When the aqueous equilibrium [Mn(SO4)(H2O)5] + SO4²⁻ ⇌ [Mn(SO4)2(H2O)4]²⁻ + H2O (ligand, in any protonation state: sulfate) is calculated with ωB97M-V/C-PCM//B3LYP-D4 with no outer waters (remark: the same calculation in ωB97M-V/SMD missed its lab check), the log K for binding at 25 °C is 11.6.